Formula	System	Method	Remark	Core-level Mo 3d5/2 binding energy (from the Fermi level, calibrated to one measured line) [eV]	Core-level Mo 3d5/2 binding-energy shift (relative to the substrate's own line) [eV]	Initial-state part of the Mo 3d5/2 shift (relative to the substrate's own line) [eV]	Final-state (screening) part of the Mo 3d5/2 shift (relative to the substrate's own line) [eV]
bare Mo(110) slab	surface Mo atom (bonded to H and 10 Mo, and to Si of the adsorbate; level with the adsorbate-free surface's top heavy atom; one of 2 alike) beside intact adsorbed SiH2Cl2, areal coverage of 0.89 per square nanometer	r2SCAN ΔSCF on r2SCAN+rVV10 geometries	its lab check passed, but had no case like this; at best metastable, as a reacted form is lower	227.65	-0.25	-0.21	-0.04